Calculated properties

Formula & Symmetry & System & Method & Remark & Isotropic hyperfine constant a(²⁹Si) [MHz] & ²⁹Si dipolar hyperfine coupling T (A∥ = a_iso + 2T) [MHz] \\
\hline
diamond cubic Si & Fd-3m & Se on Si's site next to Te on Si's site, charge +1, spin 1/2, about C3v symmetry, nucleus: Si with 3 Si at 2.33 to 2.34 Å and 1 Se at 2.41 Å, with the most spin, mean of 3 alike & r²SCAN on HSE06 geometries & probably depends on the cell's size; sensitive to the k-mesh; the isotropic part lacks core polarization & -29.1 & -11.0 \\
4H-SiC & P63mc & S on C's site next to S on C's site, 4H polytype, charge +1, spin 1/2, on the hexagonal site of C and the quasi-cubic site of C, about Cs symmetry, nucleus: Si with 4 C at 1.88 to 1.89 Å, 2.73 Å from the atom with the most spin, mean of 2 alike & DD-PBE0 on HSE06 geometries & the isotropic part lacks core polarization & -22.2 & -1.40 \\